First-principles data

Crystal  Space group  Case  Theory  Remark  Result
Mn3B2TiO8  Pmc21  -  DFT-r2SCAN  -  calculated gap between occupied and unoccupied bands at the sampled k-points (may overestimate the band gap, reported as 0 below 0.1 eV) 0.87 eV
Pt3NiGeSi3  Pm  +2% strain applied along the [100] axis  DFT-PBE  -  DOS within ~0.2 eV of EF 0.276 states/eV per atom
CrMoS6  P4/mmm  pressurized to 4 GPa  DFT-PBEsol  -  net magnetization 0.1 μB per atom
titanium diselenide  -  2D sheet, constrained to the TiS2 lattice  DFT (LDA)  -  average nearest-neighbor distance ⟨dNN⟩ 2.494 Å; thickness between the outermost atoms 3.193 Å; average of the 3 shortest interatomic distances from the Se site 2.494 Å
CdVO3  Cmcm  -  MACE-MPA-0 (machine-learned potential)  -  Hill-averaged shear modulus GH 11.13 GPa; Hill-averaged Young's modulus 32.01 GPa; Voigt-Reuss-Hill Poisson ratio ν_VRH 0.437; polycrystalline longitudinal sound velocity 4.926 km/s; vt (polycrystal) 1.644 km/s; Debye temperature from elastic constants 216.4 K
Cd2Sn2AsP3  Pc  -  PET-OMAD-S (machine-learned potential)  -  vt (polycrystal) 2.289 km/s; Debye temperature from elastic constants 257.7 K
KNaFeF4  I4mm  at 12 GPa  vdW-DF2  -  largest local magnetic moment (spin contribution) 3.454 Bohr magnetons
ZrMoN2  R-3m  -  DFT-r2SCAN  -  DOS within ~0.2 eV of EF 0.515 states/eV per atom; mean carrier speed at the Fermi energy 4.822 10⁵ m/s
WMoS2Se2  Cm  -0.75% biaxial strain parallel to (100)  GFN1-xTB (tight binding)  doubtful: it relaxed to a cell whose proportions differ from the given one's by over 8%  cell volume per atom 18 Å3/atom
Ta2TiVC4  C2/m  -  DFT-PBEsol  -  smallest first-neighbour distance of vanadium 2.129 Å; maximum distance from V to its first-shell neighbors 2.131 Å
zinc metagermanate  C2/c  -  rigid-ion Morse (force field)  -  cell volume per atom 13 Å3/atom
ZrTaNb2N4  P-6m2  +3% strain along [0001], no Poisson relaxation  DFT-r2SCAN  -  average nearest-neighbor distance ⟨dNN⟩ 2.232 Å; smallest first-neighbour distance of tantalum 2.241 Å; maximum distance from Ta to its first-shell neighbors 2.241 Å
Ta2TiC3  P-3m1  +3% strain applied along the [0001] axis  DFT-PBEsol  -  mean ε_trans -0.720 %
Zr2CoNiSi4  Pm  -0.75% biaxial strain parallel to (001)  DFT-PBEsol  -  maximum distance from Ni to its first-shell neighbors 2.582 Å; strain component in the direction normal to (001) 0.600 %
InSbSe2Te  R3m  constrained to the BiSbSe2Te lattice  PET-OMAD-S+D3(BJ) (machine-learned potential)  -  lowest optical phonon frequency at Γ (imaginary shown as negative) 51.67 1/cm
GaB2N3  R32  -  rVV10  -  calculated band gap 0.4 eV